First-principles data

compound  system  method  energy relative to the I-43d structure [meV/atom]
beta-Si3N4  started as P63/m  PET-MAD-S 1.6 (machine-learned potential)  -93.16
phenacite-type Ge3N4  -  PBE+D3(BJ)  -32.82